Calculated properties

Calculations on thermal ALD of CuAl2 on Al/Cu-terminated θ-CuAl2(101) from Cu(P(CH3)3)Cp, then AlCl3, then H2 (doses: 10 Pa for 2 s then 100 Pa for 10 s then 100 Pa for 10 s, with 5 s purges) with a mean-field microkinetic model on optB88-vdW//rev-vdW-DF2 (worse than guessing on published processes) (remark: this model missed its lab check; the precursor already loosens a ligand as it lands; the model has no sink for the precursor's carbon, so any that stays limits growth; saturation is unsure, as dense layers rebuild the surface; self-limited growth, off the film's composition, with solid C favoured) yield a net number of Al atoms deposited per unit area per cycle at 200 °C of 0.00 atoms/nm², a net number of Cu atoms deposited per unit area per cycle at 200 °C of 0.16 atoms/nm², a net number of Al atoms deposited per unit area per cycle at 300 °C of 0.00 atoms/nm² and a net number of Cu atoms deposited per unit area per cycle at 300 °C of 3.0 atoms/nm².
Calculations on oxygen vacancy near the interface of (1-100)-oriented GaN with SiO₂ (2-coordinated site (all Si) in amorphous SiO₂, 4.5 Å away from interface 1) with HISS (remark: one site in one model; a metastable level in HSE06; the same calculation in HSE06 missed its lab check) yield an ε(+1/0) − E_VBM, GaN of 0.76 eV.
Calculations on the second reaction intermediate of Si–N bond cleavage by H2O, assisted by NH₃, in the Si(NHSiH₃)F₂-NHSiH₃ cluster model of silicon nitride in water (3 further explicit waters, etchant at 1 mol/L, associative path; at this point: adduct) with B3LYP-D4/C-PCM yield a silicon–nitrogen separation along the bond to the leaving group of 1.998 Å, a length of the new Si-O bond of 1.654 Å and an angle θ between the newly formed bond and the bond to the leaving group (LG) of 87 °.
Calculations on an O atom (bonded to 3 Ga at 1.85 to 1.95 Å) in amorphous Ga2O3 (defect-free, quenched sample 8) with HSE06 on r2SCAN geometries (remark: such values missed their lab check; a learned potential made the glass) yield a ¹⁷O quadrupolar coupling constant C_Q of 5.11 MHz.
Calculations on As-site-doped AlAs (F-43m) with 6.8×10²⁰ Ge atoms per cm³ (3.12% of that sublattice) (periodic dopants in the neutral charge state, lattice vectors of the r2SCAN-relaxed undoped host, spin-orbit effects omitted) with HSE06 on r2SCAN geometries (remark: not checked against measurements) yield a free-hole count per dopant of 1 and a calculated band gap E_g of the undoped host of 2.086 eV.
With hybrid DFT (HSE06), we obtain for Hf on In's site next to interstitial O in bixbyite In2O3 [Ia-3] (charge 0, spin 1/2, on the In site with 6 O at a mean 2.19 Å, about C1 symmetry, nucleus: Hf with 7 O at 2.01 to 2.21 Å, part of the defect, 2.01 Å from the atom with the most spin) (remark: this charge is never the stable one) a spin density integrated over the atom's Voronoi cell of -0.019 electrons, a spin-up minus spin-down s occupation in the atom's PAW sphere of -0.001 electrons, a p-projected spin magnetization within the atom's PAW sphere of -0.001 electrons and a d-projected spin magnetization within the atom's PAW sphere of -0.019 electrons.
Calculations on a nitrogen–copper defect pair (N_O–Cu_Zn) in wurtzite zinc monoxide (charge -1, spin 1/2, about C3v symmetry, nucleus: Zn with 4 O at 1.95 to 1.98 Å, 3.25 Å from the atom with the most spin, mean of 3 alike) with PBEsol on HSE06 geometries (remark: the isotropic part lacks core polarization) yield a ⁶⁷Zn Fermi contact parameter a of 2.69 MHz and a ⁶⁷Zn dipolar hyperfine coupling T (A∥ = a_iso + 2T) of 0.61 MHz.
With DFT (r2SCAN), we obtain for Ge (Fd-3m) with Mg on 1.56% of the Ge sites (6.8×10²⁰ cm⁻³) (periodic array of neutral dopants, at the undoped r2SCAN lattice, no spin-orbit coupling, conduction band edge taken at L) (remark: not checked against measurements; the band is ill-defined at some k-points) a spectral weight retained by the unfolded band at E_F of 61 %, a Mg character of the band at the Fermi surface of 2.5 % and a fraction of the band on the replaced host atom prior to doping, at the Fermi surface of 1.6 %.
With r2SCAN+rVV10, we obtain for a polar tetragonal (P4mm) PbTiO₃(001) slab between the (001) faces of two short-circuited copper electrodes (thickness 16 cation planes, TiO₂ at the lower interface and PbO at the upper, fcc Cu at the film's in-plane lattice constant, abrupt interfaces, one domain, P↑ pointing at the top interface) (remark: not checked against measurements; the electrode is strained by up to 8.7%; a band edge is near the Fermi level in r2SCAN+rVV10, so carriers may spill into the film) an out-of-plane zero-field polarization of the structure at the film center of 82.9 μC cm⁻² and an electric displacement at the centre of the film of 81.4 μC cm⁻².
Calculations on gaseous LaF (name: lanthanum monofluoride) with binary-encounter-Bethe (BEB) theory on G0W0 levels//ωB97X-D3(BJ) (remark: not checked against measurements; spin-contaminated) yield a total EI cross section (8 eV) of 2.15 Å², a total EI cross section (10 eV) of 3.66 Å², a total EI cross section (12 eV) of 4.71 Å², a total EI cross section (15 eV) of 5.82 Å², a total EI cross section (20 eV) of 7.10 Å² and a total EI cross section (30 eV) of 8.19 Å².
With r2SCAN+rVV10//rev-vdW-DF2, we obtain for HCOOH* → CHOH* + O* on Ru(0001) precovered with 0.6 cymene nm⁻² (1.59 nm² cell, cymene: p-cymene) (remark: the same calculation in rev-vdW-DF2 missed its lab check on clean surfaces' barriers; an adsorbed state may be short-lived) a reverse E_a relative to isolated adsorbed products of 1.19 eV.
Calculations on the recoil ejection of Mo from the surface of (100) surface of molybdenum, initially bare, with 2.5 fluorine atoms added per square nanometer (outward normal kick, Mo site with 9 Mo-Mo and 1 Mo-F bonds to the surface, 1.70 Å down from the uppermost atom, 0.79 nm² surface cell at 0 K) with DFT (r2SCAN) (remark: this method missed its lab check on differences between elements' cohesive energies) yield an E_removal (neutral Mo to infinite separation, unrelaxed) of 7.15 eV.